1. SrLaGaZrO6 (space group P21): HSEsol ΔH$_f$ -3.19 eV per atom
2. La3Ni2RuAl3 (space group P-62m): r2SCAN ΔH$_f$ -0.48 eV per atom
3. monoclinic Fe (space group #10): r2SCAN ΔH$_f$ 0.07 eV per atom
4. tetragonal HfSb$_2$ (space group #140): r2SCAN+rVV10 ΔH$_f$ -0.49 eV per atom
5. Pt2Sc23Ga7O48 (space group P1): HSE06 ΔH$_f$ -3.10 eV per atom
6. rhombohedral Zr$_8$O$_2$N$_7$ (space group #166): r2SCAN ΔH$_f$ -2.20 eV per atom
7. orthorhombic Co$_5$Si (space group #59): r2SCAN ΔH$_f$ -0.09 eV per atom
8. triclinic HgAu$_7$TcSb$_7$F$_{48}$ (space group #1): r2SCAN+rVV10 ΔH$_f$ -1.99 eV per atom
9. β-Li3TaO4 (space group C2/c): r2SCAN ΔH$_f$ -2.71 eV per atom
10. CaN7 (space group R-3m): r2SCAN ΔH$_f$ -0.17 eV per atom
11. Ca4CdO5 (space group I4/m): r2SCAN+rVV10 ΔH$_f$ -2.90 eV per atom
12. SiC (space group P63/mmc): r2SCAN ΔH$_f$ -0.19 eV per atom; vs lab value: SiC (3C, F-43m): formation enthalpy -0.325 eV/atom (298 K)
13. trigonal Rb$_2$TlAs$_2$Cl$_9$ (space group #164): r2SCAN+rVV10 ΔH$_f$ -1.38 eV per atom
14. orthorhombic CdAl$_2$O$_4$ (space group #62): r2SCAN ΔH$_f$ -2.68 eV per atom; vs lab value: CdAl2O4 (cubic): formation enthalpy -1916.9 kJ/mol, or -2.8382 eV/atom (298 K)
15. stannite Ag2CdGeSe4 (space group I-42m): r2SCAN ΔH$_f$ -0.37 eV per atom
16. orthorhombic PbBi$_2$O$_4$ (space group #27): optB86b-vdW ΔH$_f$ -1.26 eV per atom
17. tetragonal CsScReIr$_4$As$_2$ (space group #123): r2SCAN ΔH$_f$ -0.45 eV per atom
18. hexagonal YCo$_4$B (space group #191): r2SCAN ΔH$_f$ -0.21 eV per atom
19. Ca2NiSi3 (space group Fmmm): r2SCAN ΔH$_f$ -0.60 eV per atom
20. rhombohedral Zr$_2$C (space group #166): r2SCAN+rVV10 ΔH$_f$ -0.73 eV per atom
21. CaLu2O4 (space group Cmcm): r2SCAN ΔH$_f$ -3.63 eV per atom
22. monoclinic Hf$_2$Zr$_2$TiC$_3$N$_2$ (space group #8): r2SCAN ΔH$_f$ -1.42 eV per atom
23. Cu4Zn2InO8 (space group I4/mmm): r2SCAN ΔH$_f$ -1.04 eV per atom
24. orthorhombic TcAs$_2$ (space group #58): optB88-vdW ΔH$_f$ -0.16 eV per atom
25. rhombohedral TmYBi$_2$ (space group #166): r2SCAN ΔH$_f$ -1.08 eV per atom
26. monoclinic Sn$_{12}$Ge$_{11}$SeO$_{48}$ (space group #10): B3LYP ΔH$_f$ -1.54 eV per atom
27. NaNbO3 (space group P212121): HSE06+D3 ΔH$_f$ -2.60 eV per atom; vs lab value: NaNbO3 (Pbcm): formation enthalpy -1315.9 kJ/mol (298 K)
28. SrCu16Be7Ge8Te32 (space group P-4): HSEsol ΔH$_f$ -0.28 eV per atom
29. tetragonal ScPt$_5$Bi$_2$ (space group #139): r2SCAN ΔH$_f$ -0.70 eV per atom
30. monoclinic Co$_2$OsGe$_2$As$_4$ (space group #14): r2SCAN ΔH$_f$ -0.14 eV per atom
31. tetragonal Ru$_2$ZrAl (space group #123): r2SCAN ΔH$_f$ -0.74 eV per atom
32. KAg23Ni7InF48 (space group P-1): r2SCAN+U ΔH$_f$ -1.64 eV per atom